DFT results

crystal	case	theory	remark	stable charge across the gap of amorphous In2O3 [e]
V_O + 2 H near the a-HfO₂/a-In₂O₃ interface	0.0 Å deep in a-HfO₂, measured from interface 1	HSE	one site in one model; shallow levels aren't counted; the passivant doesn't stay bonded at the defect; a nearby site is lower; a lower state of another sort isn't counted; its depth differs with its charge	4